Calculated properties

| crystal | symmetry | theory | remark | result |
|---|---|---|---|---|
| alpha-quartz-type gallium orthoarsenate | P3121 | r²SCAN+rVV10 | - | hole effective mass in the heaviest direction 14.66 m_e; energy separation to the next band at the valence band maximum 0.02 eV; smallest splitting between the lowest and next conduction bands near the conduction band minimum 1.36 eV; minimum VB1–VB2 splitting over states near the VBM 0.00 eV; energy separation between the CBM and the opposite-spin conduction band edge 0.00 eV; depth of the highest opposite-spin valence state below the valence band maximum 0.00 eV |
| AlBe3Ga7I16 | P1 | r²SCAN+rVV10 | - | hole effective mass in the heaviest direction 17.19 m_e; smallest splitting between the lowest and next conduction bands near the conduction band minimum 0.06 eV; minimum VB1–VB2 splitting over states near the VBM 0.13 eV |
| Al2B2BaO7 | R32 | r²SCAN+rVV10 | - | hole effective mass in the heaviest direction 12.1 m_e; energy separation to the next band at the valence band maximum 0.16 eV; smallest splitting between the lowest and next conduction bands near the conduction band minimum 1.61 eV; minimum VB1–VB2 splitting over states near the VBM 0.00 eV |
| Na2SnCl6 (sodium chlorostannate) | R3 | r2SCAN meta-GGA | - | hole effective mass in the heaviest direction 30.83 m_e; hole density-of-states effective mass 21.27 m_e; energy separation to the next band at the valence band maximum 0.14 eV; minimum VB1–VB2 splitting over states near the VBM 0.00 eV |
| Bi3I4LaO4 | Amm2 | r2SCAN meta-GGA | or more | hole effective mass in the heaviest direction 50 m_e |
| ThW2O8 (thorium(IV) tungstate) | P-3m1 | r2SCAN meta-GGA | - | hole effective mass in the heaviest direction 10.17 m_e; energy separation to the next band at the valence band maximum 0.01 eV; smallest splitting between the lowest and next conduction bands near the conduction band minimum 0.00 eV; minimum VB1–VB2 splitting over states near the VBM 0.00 eV |
| O6PbSiTe | P312 | r²SCAN+rVV10 | - | hole effective mass in the heaviest direction 1.00 m_e; energy separation to the next band at the valence band maximum 1.61 eV; smallest splitting between the lowest and next conduction bands near the conduction band minimum 2.58 eV; minimum VB1–VB2 splitting over states near the VBM 1.42 eV |
| CaSnO3 (calcium tin oxide) | R-3 | r²SCAN+rVV10 | - | hole effective mass in the heaviest direction 3.88 m_e; energy separation to the next band at the valence band maximum 0.24 eV; smallest splitting between the lowest and next conduction bands near the conduction band minimum 3.26 eV; minimum VB1–VB2 splitting over states near the VBM 0.00 eV |
| Pb2ScSbO6 (lead scandium antimonate) | Fm-3m | r²SCAN+rVV10 | - | hole effective mass in the heaviest direction 0.74 m_e; energy separation to the next band at the valence band maximum 0.10 eV; smallest splitting between the lowest and next conduction bands near the conduction band minimum 1.33 eV; minimum VB1–VB2 splitting over states near the VBM 0.01 eV |
| Na2PbF6 | Immm | r²SCAN+rVV10 | - | hole effective mass in the heaviest direction 9.52 m_e; energy separation to the next band at the valence band maximum 0.18 eV; smallest splitting between the lowest and next conduction bands near the conduction band minimum 5.00 eV; minimum VB1–VB2 splitting over states near the VBM 0.07 eV |